{"compound": "lone Pd adatom on stepped Al(111) at the B step (triangular microfacet)", "method": "r²SCAN+rVV10", "remark": "this method missed its lab check on metal adatoms; the adatom is metastable, as it's lower once it enters or rearranges the surface", "E_ads(step foot) relative to the gas-phase atom (negative = exothermic) [eV]": -5.527}